Computed values

Calculations on the reaction Hf(NEtMe)4 → Hf(NEtMe)3* + NEtMe* (Hf(NEtMe)4 = tetrakis(ethylmethylamido)hafnium) on amorphous HfO$_{2}$ with 6.7 OH/nm² (lateral cell area: 1.19 nm²) with r2SCAN+rVV10 (remark: this method missed its lab check on barriers; crowded by its periodic images; includes a rearrangement of the surface; one patch of a glass that a learned potential made) yield a transition-state energy relative to the adsorbed state of 1.28 eV. With transition-state theory on r2SCAN+rVV10, we obtain for the reaction HfCp2Me2 → Hf(C5H5)2Me* + Me* (HfCp2Me2 = bis(cyclopentadienyl)dimethylhafnium) on Cu(111) (clean surface) (0.88 nm² supercell, gas pressure 10 Pa) (remark: this method missed its lab check on sticking probabilities; an approximate top, which may be no true saddle; an unconfirmed saddle; with estimated vibrations) a log k (base 10, k in s⁻¹) for the surface reaction from the adsorbed state at 250 °C of 6.0. With rev-vdW-DF2//r2SCAN+rVV10, we obtain for the reaction Ru(PhEt)* + H2 → Ru(PhEt)(H2) (which leaves the surface, with the co-reactant's H-H bond parted) on amorphous Si3N4 with 4.3 NH2 and 4.3 NH per nm², carrying the product of Ru(PhEt)(Et-chd) → Ru(PhEt)* + Et-chd (lateral cell area: 1.16 nm²) (remark: not checked against measurements; a higher saddle may lie on the way; a lower path may exist; a spin crossing wasn't calculated; its edge-sharing tetrahedra may be unusually reactive; its electronic state is in doubt; one patch of a glass that a learned potential made; the precursor's own reaction is doubtful; the reference surface relaxed to a lower form; the slab has a lower form; the surface rearranged as it relaxed) a transition-state energy referenced to the reactants at infinite separation of 0.34 eV. With transition-state theory on optB88-vdW//r2SCAN+rVV10, we obtain for the reaction O-[C3H9Si]* + SiH2I2 → O-SiH2I* + [C3H9Si]I at a full inhibitor layer of (dimethylamino)trimethylsilane (bound by SiMe3(NMe2) + H* → SiC3H9* + C2H7N; 2.8 per nm²) on amorphous SiO2 with 4.1 OH per nm² (1.45 nm² cell, gas at 10 Pa) (remark: not checked against measurements; one patch of a glass that a learned potential made; the slab has a lower form; with estimated vibrations) a log k (base 10, k in s⁻¹) for the surface reaction from the adsorbed state at 400 °C of -4.3. Calculations on HfCl4 adsorbed on a full inhibitor layer of (dimethylamino)dimethyl(3,3,3-trifluoropropyl)silane (bound by SiMe2(C2H4CF3)(NMe2) → SiC7H15NF3* + ½ H2; 1.9 per nm²), less one molecule per cell, on Ru(0001) (clean surface) (lateral cell area: 1.57 nm²) with r2SCAN+rVV10 yield a shortest distance from the molecule's Cl to the surface's Ru of 2.45 Å, a shortest distance from the molecule's Hf to the surface's Ru of 2.55 Å, a height of the precursor Hf atom above the topmost heavy atom of the undisturbed layer of -3.3 Å and a net charge of the adsorbed molecule by Bader charge analysis of -0.46 e. Calculations on the reaction Ru(EtCp)2 → C14H17Ru* + H* (by C-H scission; Ru(EtCp)2 = bis(ethylcyclopentadienyl)ruthenium) at a full inhibitor layer of bis(dimethylamino)dimethylsilane (bound by SiMe2(NMe2)2 + H* → SiC4H12N* + C2H7N; 2.0 per nm²) on Mo native oxide, modeled as a-MoO$_{3}$ with 4.1 OH/nm² (lateral cell area: 1.46 nm²) with optB88-vdW//r2SCAN+rVV10 (remark: not checked against measurements; a structure isn't fully relaxed; from a constrained structure, not a true saddle; one patch of a glass that a learned potential made) yield a transition-state energy referenced to the reactants at infinite separation of 0.80 eV, a transition-state energy relative to the adsorbed state of 1.80 eV and an increase in TS energy caused by the inhibitor, relative to the uninhibited surface, each at its best site of 0.92 eV. With optB88-vdW//r2SCAN+rVV10, we obtain for the reaction [C6H5FN]* + MoCl5 → Cl* + [C6H5FN]MoCl4* at a full inhibitor layer of FC6H4NH2 (bound by FC6H4NH2 → C6H5NF* + ½ H2; 2.7 per nm²) on W(110) (clean surface) (lateral cell area: 1.48 nm²) (remark: not checked against measurements; from a constrained structure, not a true saddle) a transition-state energy referenced to the reactants at infinite separation of -0.58 eV. With rev-vdW-DF2//r2SCAN+rVV10, we obtain for the reaction [C4H9S]* + MoO2Cl2 → Cl* + [C4H9S]MoO2Cl at a full inhibitor layer of butanethiol (bound by BuSH → C4H9S* + ½ H2; 5.0 per nm²), less one molecule per cell, on Mo(110) with a (2×1) overlayer of 0.5 ML O in threefold hollow sites (lateral cell area: 1.82 nm²) (remark: not checked against measurements; the reference layer relaxed to a lower form) a reaction energy from the separated reactants to the adsorbed products of -0.59 eV. With transition-state theory on optB88-vdW//r2SCAN+rVV10, we obtain for the reaction 2 C8H17S* → C16H34S* + S* at a full inhibitor layer of 1-octanethiol (bound by OctSH → C8H17S* + ½ H2; 5.6 per nm²) on pristine TiN(100) (lateral cell area: 1.78 nm²) (remark: r2SCAN+rVV10 missed its lab check on layers' densities and losses; a higher saddle may lie on the way; other bonds change too; the product can fall back, so it assumes a further step that takes 1 s; the products may lie far above their lowest places; with estimated vibrations) a log₁₀ of the net reaction rate per surface site (s⁻¹) at 150 °C, side reactions ignored of -8.4, a log₁₀ of the net reaction rate per surface site (s⁻¹) at 250 °C, side reactions ignored of -6.7, a log₁₀ of the net reaction rate per surface site (s⁻¹) at 350 °C, side reactions ignored of -5.6 and a log₁₀ of the net reaction rate per surface site (s⁻¹) at 450 °C, side reactions ignored of -4.9. With rev-vdW-DF2//r2SCAN+rVV10, we obtain for the reaction [C4H10O3P]* + Ru(tmm)(CO)3 → [C4H10O3P]Ru(tmm)(CO)2* + CO (Ru(tmm)(CO)3 = tricarbonyl(trimethylenemethane)ruthenium) at a full inhibitor layer of butylphosphonic acid (bound by BuPO3H2 → PC4H10O3* + ½ H2; 4.8 per nm²) on Pt(111) (clean surface) (lateral cell area: 1.67 nm²) (remark: not checked against measurements; an unconfirmed saddle) a transition-state energy referenced to the reactants at infinite separation of 1.40 eV and a transition-state energy relative to the adsorbed state of 1.70 eV. With transition-state theory on rev-vdW-DF2//r2SCAN+rVV10, we obtain for RuO4 adsorbed on Si(100)-2×1 fully covered by H–Si–Si–NH$_{2}$ dimers with the same orientation along the row (1.18 nm² supercell, gas pressure 10 Pa) (remark: not checked against measurements; a lower, reacted state exists; an electron probably moves on adsorption) a base-10 logarithm of the equilibrium fractional coverage of the intact adsorbate at 250 °C, without reactions of -4.8. Calculations on the reaction Ta(NMe2)5 → Ta(NMe2)4* + NMe2* (Ta(NMe2)5 = pentakis(dimethylamido)tantalum) at a full inhibitor layer of aniline (bound by aniline → C6H6N* + ½ H2; 3.9 per nm²) on bare cubic TaN(100), distorted (1.54 nm² supercell, gas pressure 10 Pa) with transition-state theory on rev-vdW-DF2//r2SCAN+rVV10 (remark: not checked against measurements; a structure isn't fully relaxed; from a constrained structure, not a true saddle; its electronic state is in doubt; the ideal slab's distortion is peculiar to this cell; with estimated vibrations) yield an Arrhenius activation energy of the reaction from the adsorbed state at 250 °C of 6.66 eV, a log k (base 10, k in s⁻¹) for the surface reaction from the adsorbed state at 250 °C of -53.9 and a log10 of the reaction probability at 250 °C of -68.9. With HSE06-D3(BJ)//r2SCAN+rVV10, we obtain for the reaction O-H* + HfCl4 → O-HfCl3* + HCl on GaN(0001), with OH on three in four of the top Ga atoms and H2O on the rest (1.05 nm² cell) (remark: r2SCAN+rVV10 missed its lab check on barriers; a lower path may exist; other bonds change too; the polar slab has an unscreened field; the slab has a lower form) a transition-state energy referenced to the reactants at infinite separation of -1.99 eV and a largest barrier from any local minimum along the path of 0.48 eV. With transition-state theory on r2SCAN+rVV10, we obtain for the reaction Ru(Et-chd)* + H2 → Ru(H2)* + Et-chd (with the co-reactant's H-H bond parted) on amorphous Ta2O5 with 4.7 OH per nm², carrying the product of Ru(PhEt)(Et-chd) → RuC8H12* + C8H10* (and then C8H10 leaves to the gas) (1.27 nm² supercell, gas pressure 10 Pa) (remark: not checked against measurements; a barrierless path may exist; a higher saddle may lie on the way; a lower path may exist; one patch of a glass that a learned potential made; the precursor's own reaction is doubtful; the slab has a lower form) a log10 of the reaction probability at 250 °C of -14.0. Calculations on the reaction Ge-H* + AsH3 → Ge-AsH2* + H2 on H-passivated Ge(100)-2×1 with each dimer atom bonded to one H (lateral cell area: 1.28 nm²) with r2SCAN+rVV10 yield a length of the new As-Ge bond in the product of 2.44 Å. Calculations on the reaction Mo(PhEt)2 → Mo(PhEt)* + PhEt (Mo(PhEt)2 = bis(ethylbenzene)molybdenum) on fully OH-covered 4H-SiC(0001) with one OH on each top Si site (lateral cell area: 0.98 nm²) with r2SCAN+rVV10 (remark: not checked against measurements; on the hexagonally stacked one of this polytype's two terraces; the path was followed in a higher electronic state) yield a reaction energy from the separated reactants to the adsorbed products of 0.43 eV and a reaction energy for desorption of the gaseous product of 0.68 eV. With r2SCAN+rVV10, we obtain for tetrakis(dimethylamido)hafnium adsorbed on a full inhibitor layer of bis(dimethylamino)dimethylsilane (bound by SiMe2(NMe2)2 + H* → SiC4H12N* + C2H7N; 2.8 per nm²), less one molecule per cell, on wurtzite CoO(0001) with 5.7 bridging OH per nm² (a model of native cobalt oxide) (lateral cell area: 1.40 nm²) a shortest H(molecule)–H(surface) distance of 2.01 Å, a height of the precursor Hf atom above the topmost heavy atom of the undisturbed layer of 2.0 Å and a net charge of the adsorbed molecule by Bader charge analysis of 0.00 e. Calculations on the reaction Ru(tmm)(CO)3 → RuC7H6O3* (in which the surface's O-H bond parts; Ru(tmm)(CO)3 = tricarbonyl(trimethylenemethane)ruthenium) at a full inhibitor layer of (dimethylamino)trimethylsilane (bound by SiMe3(NMe2) + H* → SiC3H9* + C2H7N; 2.8 per nm²) on (0001) facet of wurtzite-type ZnO bearing 5.6 bridging hydroxyl (OH) groups per square nanometer (1.44 nm² supercell, gas pressure 10 Pa) with transition-state theory on r2SCAN+rVV10 (remark: not checked against measurements; the polar slab has an unscreened field; with estimated vibrations) yield an Arrhenius activation energy of the reaction from the adsorbed state at 250 °C of 1.70 eV, a base-10 logarithm of the Arrhenius A factor for reaction from the adsorbed precursor state in s⁻¹ at 250 °C of 13.0, a log k (base 10, k in s⁻¹) for the surface reaction from the adsorbed state at 250 °C of -3.3, a decadic logarithm of the reverse reaction rate constant, k in s⁻¹, at 250 °C of 11.3 and a log10 of the forward turnover frequency in s⁻¹ at 250 °C, neglecting the reverse reaction of -14.2. Calculations on the reaction O-H* + MoCl5 → O-MoCl4* + HCl at a full inhibitor layer of benzoic acid (bound by PhCOOH + OH* → C7H5O2* + H2O; 4.5 per nm²), less one molecule per cell, on amorphous Al$_{2}$O$_{3}$ with 7.2 OH/nm² (1.11 nm² supercell, gas pressure 10 Pa) with transition-state theory on HSE06-D3(BJ)//r2SCAN+rVV10 (remark: not checked against measurements; an unconfirmed saddle; one patch of a glass that a learned potential made; other bonds change too; the slab has a lower form; with estimated vibrations) yield a log₁₀ of the net reaction rate per surface site (s⁻¹) at 250 °C, side reactions ignored of -0.4, a log₁₀ of the net reaction rate per surface site (s⁻¹) at 400 °C, side reactions ignored of -0.6 and a log₁₀ of the net reaction rate per surface site (s⁻¹) at 550 °C, side reactions ignored of -0.7. With optB88-vdW//r2SCAN+rVV10, we obtain for the reaction [C4H9O3P]H* + Hf(NMe2)4 → [C4H9O3P]Hf(NMe2)3* + HNMe2 (Hf(NMe2)4 = tetrakis(dimethylamido)hafnium) at a full inhibitor layer of butylphosphonic acid (bound by BuPO3H2 + OH* → PC4H10O3* + H2O; 1.4 per nm²), less one molecule per cell, on amorphous WO3 with 4.1 OH per nm² (a model of tungsten's native oxide) (1.46 nm² cell) (remark: not checked against measurements; its electronic state is in doubt; may be too low, as electrons probably enter the slab's coarsely sampled conduction band; one patch of a glass that a learned potential made) a reaction energy from the separated reactants to the adsorbed products of -3.09 eV.